Calculated properties

ferroelectric LiNbO3 (R3c, #161)
functional: HSE06
total magnetic moment per atom: 0.00 μB per atom

Sc11Os4 (Fm-3m, #225)
functional: r²SCAN
crystallographic density D_x: 7.04 g/cm³
energy relative to the most stable decomposition products: -36 meV/atom
cohesive energy (E_coh): 5.51 eV atom⁻¹
DOS at E_F: 0.47 per eV per atom

Sr2TmNbO6(101) surface (Imm2, #44)
functional: r²SCAN
remark: perhaps lowered by a distortion
surface energy: 1.13 J m-2

tetragonal LiYF4
functional: r²SCAN
formation energy per atom: -4.06 eV atom⁻¹

Tm2CdGe2 (P4/mbm), (100) surface
functional: r²SCAN
vacuum work function: 4.12 eV

chalcopyrite-type CuPN2
functional: r2SCANh
formation energy per atom: -0.32 eV atom⁻¹

Tb2InGe2 (P4/mbm, #127)
functional: r2SCAN, from the optical spectrum
Drude plasma energy ħω_p: 3.60 eV

HfBe2 (P6/mmm, #191)
functional: r2SCAN, for the best-conducting or the mean polarisation
remark: above a zero of ε1 at 1.20 eV that is too damped to count
lowest plasmon energy (best-conducting or mean polarization): 18.21 eV